compound & space group & theory & result \\
\hline
Hf3ScCa4As8 & R-3m & r2SCAN & density of electronic states at ε_F 0.17 per eV per atom \\
ordered Zr0.5Ti0.5O2 & Cmmm & r2SCAN & nearest-neighbour Ti–O distance 1.96 angstrom; nearest-neighbour Zr–O distance 2.08 angstrom \\